{"compound": "TiKCsS₃", "space_group": "C2/c", "method": "r2SCAN+rVV10", "size of the K NMR quadrupolar coupling CQ [MHz]": 1.96, "highest NQR transition frequency for K [MHz]": 0.984, "EFG tensor eigenvalue Vzz for Ti [×10²¹ V/m²]": -2.83, "EFG asymmetry (Ti)": 0.77, "size of the Ti NMR quadrupolar coupling CQ [MHz]": 16.9, "highest NQR transition frequency for Ti [MHz]": 3.39}
{"compound": "VFe14Al", "space_group": "Cmmm", "method": "DFT-r2SCAN", "size of the Al NMR quadrupolar coupling CQ [MHz]": 1.13, "highest NQR transition frequency for Al [MHz]": 0.320}
{"compound": "NiY₃N", "space_group": "Cmcm", "method": "DFT-r2SCAN", "size of the N NMR quadrupolar coupling CQ [MHz]": 0.285, "highest NQR transition frequency for N [MHz]": 0.240}
{"compound": "Nb₂Ta₂Ti₃", "space_group": "C2/m", "method": "DFT-r2SCAN", "size of the Nb NMR quadrupolar coupling CQ [MHz]": 24.1, "highest NQR transition frequency for Nb [MHz]": 3.94}
{"compound": "AlCs₃Sb₂", "space_group": "Ibam", "method": "r2SCAN+rVV10", "size of the Sb NMR quadrupolar coupling CQ [MHz]": 242, "highest NQR transition frequency for Sb [MHz]": 71.2}
{"compound": "MoRbCsO₄", "space_group": "P2₁/m", "method": "DFT-r2SCAN", "size of the Rb NMR quadrupolar coupling CQ [MHz]": 14.6, "highest NQR transition frequency for Rb [MHz]": 7.90, "EFG tensor eigenvalue Vzz for Mo [×10²¹ V/m²]": 3.91, "EFG asymmetry (Mo)": 0.02, "size of the Mo NMR quadrupolar coupling CQ [MHz]": 2.08, "highest NQR transition frequency for Mo [MHz]": 0.624}
{"compound": "Al₂LaSr₂O₇", "space_group": "I4/mmm", "method": "DFT-r2SCAN", "size of the La NMR quadrupolar coupling CQ [MHz]": 4.56, "highest NQR transition frequency for La [MHz]": 0.978, "EFG tensor eigenvalue Vzz for Al [×10²¹ V/m²]": -0.23, "EFG asymmetry (Al)": 0.00, "size of the Al NMR quadrupolar coupling CQ [MHz]": 0.829, "highest NQR transition frequency for Al [MHz]": 0.249}
{"compound": "GaZnSr", "space_group": "C2/m", "method": "DFT-r2SCAN", "size of the Zn NMR quadrupolar coupling CQ [MHz]": 11.5, "highest NQR transition frequency for Zn [MHz]": 3.40, "EFG tensor eigenvalue Vzz for Ga [×10²¹ V/m²]": 4.71, "EFG asymmetry (Ga)": 0.18, "size of the Ga NMR quadrupolar coupling CQ [MHz]": 19.5, "highest NQR transition frequency for Ga [MHz]": 9.80}
{"compound": "BaCr₂P₄O₁₄", "space_group": "P1̄", "method": "r2SCAN+U", "size of the Cr NMR quadrupolar coupling CQ [MHz]": 1.94, "highest NQR transition frequency for Cr [MHz]": 1.03}
{"compound": "BiCaSr₂N", "space_group": "P4/mmm", "method": "r2SCAN+rVV10", "size of the Ca NMR quadrupolar coupling CQ [MHz]": 10.2, "highest NQR transition frequency for Ca [MHz]": 2.18, "EFG tensor eigenvalue Vzz for Bi [×10²¹ V/m²]": -20.0, "EFG asymmetry (Bi)": 0.00, "size of the Bi NMR quadrupolar coupling CQ [MHz]": 204, "highest NQR transition frequency for Bi [MHz]": 34.0}
{"compound": "GaInZn₄O₇", "space_group": "P6₃/mmc", "method": "DFT-r2SCAN", "size of the Ga NMR quadrupolar coupling CQ [MHz]": 18.0, "highest NQR transition frequency for Ga [MHz]": 8.99}
{"compound": "InPd₇S₂", "space_group": "I4/mmm", "method": "DFT-r2SCAN", "size of the S NMR quadrupolar coupling CQ [MHz]": 1.26, "highest NQR transition frequency for S [MHz]": 0.632}